- Cd2LaPt (Cmcm): r2SCAN+rVV10 mass per unit volume 10.12 g/cm3, energy above the convex hull of competing phases -26 meV/atom, cohesive energy (E_coh) 4.00 eV per atom, density of states at the Fermi level 0.37 per eV per atom
- IrKPtSi2 (I-4m2): r2SCAN mass per unit volume 7.81 g/cm3, cohesive energy (E_coh) 5.16 eV per atom, density of states at the Fermi level 0.187 per eV per atom
- B9Pt2Ti4 (P3m1), no spin: r2SCAN mass per unit volume 7.95 g/cm3, cohesive energy (E_coh) 6.59 eV per atom, density of states at the Fermi level 0.117 per eV per atom
- MgAl2C2 (P63mc): r2SCAN mass per unit volume 2.79 g/cm3, energy above the convex hull of competing phases -39 meV/atom, cohesive energy (E_coh) 5.02 eV per atom